SrMgGe (P4/nmm); r2SCAN+rVV10; enthalpy of formation -0.65 eV per atom
TcMnAs (P-62m, hexagonal); r²SCAN; enthalpy of formation -0.30 eV per atom
SrCaTl16 (P4/mmm); r²SCAN; enthalpy of formation -0.11 eV per atom
Li3AuS2 (R-3c, rhombohedral); r2SCAN+rVV10; enthalpy of formation -1.10 eV per atom
KHfF5 (C2221, orthorhombic); r2SCAN+rVV10; enthalpy of formation -3.83 eV per atom
La3ThSb2 (P-4m2, tetragonal); r²SCAN; enthalpy of formation -0.94 eV per atom
Na2WO4 (C2/c); r2SCAN+rVV10; enthalpy of formation -2.29 eV per atom; vs observed: Na2WO4 (Fd-3m): formation enthalpy -1543.9 kJ/mol
Zr3Ti2Sn3 (P63/mcm, hexagonal); GGA-PBEsol; enthalpy of formation -0.60 eV per atom